{"compound": "La-Rh-Au compound La₂Rh₂Au", "space_group": "#65", "system": "neutral La vacancy (V_La), 25-atom cell, from the pure elements", "method": "DFT-PBEsol", "formation energy [eV]": 3.91}
{"compound": "silver gold vanadium sulfide Ag₂AuVS₄", "space_group": "#121", "system": "neutral vanadium on the Au site, 32-atom cell, from the pure elements", "method": "DFT-r2SCAN", "formation energy [eV]": -1.91}
{"compound": "Sr3Zn2Sn2", "space_group": "Immm", "system": "neutral Sn interstitial, 35-atom cell, from the pure elements", "method": "r2SCAN+SOC", "formation energy [eV]": 0.39}
{"compound": "Si5C7", "space_group": "Pm", "system": "neutral C vacancy (site 6 of 7), 24-atom cell, Si-rich", "method": "DFT-PBEsol", "formation energy [eV]": 2.01}
{"compound": "IrGaO4", "space_group": "I41md", "system": "neutral O interstitial, 24-atom cell, from the pure elements", "method": "MACE-MPA-0 (machine-learned potential)", "formation energy [eV]": 2.33}
{"compound": "ZnTl₂SiTe₄", "space_group": "#121", "system": "neutral Tl vacancy (V_Tl), 32-atom cell, from the pure elements", "method": "DFT-PBEsol", "formation energy [eV]": 0.96}
{"compound": "Mo₃TiS₅Se₃", "space_group": "#8", "system": "neutral S vacancy (V_S) (site 4 of 5), 24-atom cell, from the pure elements", "method": "rVV10", "formation energy [eV]": 3.26}
{"compound": "Hf2ZrSnSe8", "space_group": "P2/m", "system": "neutral Li interstitial, 24-atom cell, from the pure elements", "method": "r2SCAN+D3(BJ)", "formation energy [eV]": -2.15}
{"compound": "Hf-Co-Cu-Al compound Hf₂CoCu₃Al₂", "space_group": "#156", "system": "neutral Hf vacancy (V_Hf) (8-fold site), 32-atom cell, from the pure elements", "method": "PET-OMat-S (machine-learned potential)", "formation energy [eV]": 3.29}
{"compound": "K2YBiS4", "space_group": "P2/m", "system": "neutral K vacancy (site 2 of 2), 32-atom cell, from the pure elements", "method": "DFT-HSE06", "remark": "doubtful: it includes the strain energy of another functional's geometry", "formation energy [eV]": 3.63}
{"compound": "ZnCd₃S₂Se₂", "space_group": "#38", "system": "neutral Cd vacancy (V_Cd) (next to 4 S and 2 Se), 32-atom cell, from the pure elements", "method": "DFT (LDA)", "remark": "doubtful: it includes the strain energy of another functional's geometry", "formation energy [eV]": 2.68}
{"compound": "Ca-Mg-Au compound CaMg₄Au₂", "space_group": "#136", "system": "neutral Mg on the Au site (Mg_Au), 28-atom cell, from the pure elements", "method": "DFT-PBEsol", "formation energy [eV]": 2.08}
{"compound": "cesium rubidium iridium oxide CsRb₂IrO₄", "space_group": "#119", "system": "neutral O vacancy (V_O), 32-atom cell, from the pure elements", "method": "DFT-r2SCAN", "formation energy [eV]": 1.94}
{"compound": "La-Sc-Pd compound La₃ScPd₁₂", "space_group": "#123", "system": "neutral Pd vacancy (V_Pd) (site 5 of 5), 32-atom cell, from the pure elements", "method": "r2SCAN+SOC", "remark": "doubtful: it includes the strain energy of another functional's geometry", "formation energy [eV]": 1.48}
{"compound": "CaSc2MoO6", "space_group": "R3", "system": "neutral Ca-on-Sc antisite (site 1 of 2), 40-atom cell, from the pure elements", "method": "DFT-PBEsol", "formation energy [eV]": 0.88}
{"compound": "Ga₈PAs₆Sb", "space_group": "#6", "system": "neutral P on the Ga site (P_Ga) (site 7 of 8), 32-atom cell, from the pure elements", "method": "r2SCAN+SOC", "remark": "doubtful: it includes the strain energy of another functional's geometry", "formation energy [eV]": 2.62}